First-principles data

Cu(111) (clean surface), reaction [C4H9S]* + SiH(NMe2)3 → NMe2* + [C4H9S]SiH(NMe2)2 (SiH(NMe2)3 = tris(dimethylamino)silane) at a full inhibitor layer of butanethiol (bound by BuSH → C4H9S* + ½ H2; 6.1 per nm²), 1.48 nm² slab cell, gas phase at 10 Pa
functional: transition-state theory on r²SCAN+rVV10
remark: not checked against measurements; a surface atom is drawn up, over an unknown barrier; an inhibitor lifts off the surface, over an unknown barrier; from a constrained structure, not a true saddle; with estimated vibrations
log₁₀ of the Arrhenius prefactor for the surface reaction starting from the adsorbed state, in s⁻¹, at 250 °C: 12.1
log10 of the rate constant from the adsorbed state in s⁻¹ at 250 °C: -40.8

TiN(111) ending in a complete oxygen layer at the would-be nitrogen sites, with every third O atom bonded to H, reaction O-H* + Hf(MeCp)2Me(OMe) → O-Hf(MeCp)2Me* + MeOH (Hf(MeCp)2Me(OMe) = methoxo(methyl)bis(methylcyclopentadienyl)hafnium), 1.62 nm² slab cell, gas phase at 10 Pa
functional: transition-state theory on r²SCAN+rVV10
remark: this method missed its lab check on sticking probabilities; the saddle may be that of another motion; with estimated vibrations
log₁₀ of the Arrhenius prefactor for the surface reaction starting from the adsorbed state, in s⁻¹, at 250 °C: 12.4
log10 of the rate constant from the adsorbed state in s⁻¹ at 250 °C: -6.1

a-HfO₂ (6.7 OH/nm²), reaction Hf(NMe2)4 → HfC8H24N4(H)* (in which the surface's O-H bond parts, with what it took from the surface in brackets; Hf(NMe2)4 = tetrakis(dimethylamido)hafnium) at a full inhibitor layer of butanoic acid (bound by nPrCOOH + OH* → C4H7O2* + H2O; 5.0 per nm²), 1.19 nm² slab cell, gas phase at 10 Pa
functional: transition-state theory on r²SCAN+rVV10
remark: not checked against measurements; a higher saddle may lie on the way; a surface atom is drawn up, over an unknown barrier; an unconfirmed saddle; one patch of a glass that a learned potential made; with estimated vibrations
log₁₀ of the Arrhenius prefactor for the surface reaction starting from the adsorbed state, in s⁻¹, at 250 °C: 9.9
log10 of the rate constant from the adsorbed state in s⁻¹ at 250 °C: -21.2

Ru(10-10) (clean surface), reaction HfCl4 → HfCl3* + Cl* at a full inhibitor layer of aniline (bound by aniline → C6H6N* + ½ H2; 3.3 per nm²), 0.92 nm² slab cell, gas phase at 10 Pa
functional: transition-state theory on r²SCAN+rVV10
remark: not checked against measurements; from a constrained structure, not a true saddle; may include the layer's own decomposition; r2SCAN+rVV10's magnetism here may be an artefact; with estimated vibrations
log₁₀ of the Arrhenius prefactor for the surface reaction starting from the adsorbed state, in s⁻¹, at 250 °C: 13.1

W(110) (clean surface), reaction Mo(NtBu)2(NMe2)2 → Mo(NtBu)2(NMe2)* + NMe2* (Mo(NtBu)2(NMe2)2 = bis(tert-butylimido)bis(dimethylamido)molybdenum) at a full inhibitor layer of aniline (bound by aniline → C6H6N* + ½ H2; 2.7 per nm²), less one molecule per cell,, 1.48 nm² slab cell, gas phase at 10 Pa
functional: transition-state theory on r²SCAN+rVV10
remark: not checked against measurements; an unconfirmed saddle; with estimated vibrations
log₁₀ of the Arrhenius prefactor for the surface reaction starting from the adsorbed state, in s⁻¹, at 250 °C: 9.3
log10 of the rate constant from the adsorbed state in s⁻¹ at 250 °C: 0.3

a-SiO₂ (4.1 OH/nm²), reaction O-H* + HfCl4 → O-HfCl3* + HCl at a full inhibitor layer of phenylphosphonic acid (bound by PhPO3H2 + OH* → PC6H6O3* + H2O; 3.4 per nm²), 1.45 nm² slab cell, gas phase at 10 Pa
functional: transition-state theory on r²SCAN+rVV10
remark: not checked against measurements; a surface atom is drawn up, over an unknown barrier; from a constrained structure, not a true saddle; one patch of a glass that a learned potential made; the slab has a lower form; the top is only an upper limit; the top may be a constrained point on the way into the layer; with estimated vibrations
log₁₀ of the Arrhenius prefactor for the surface reaction starting from the adsorbed state, in s⁻¹, at 250 °C: 13.1